First-principles data

| Formula | Symmetry | Functional | Volume per atom [Å^3/atom] |
|---|---|---|---|
| rhombohedral AlIn5N6 | R3 | r2SCAN | 14.6 |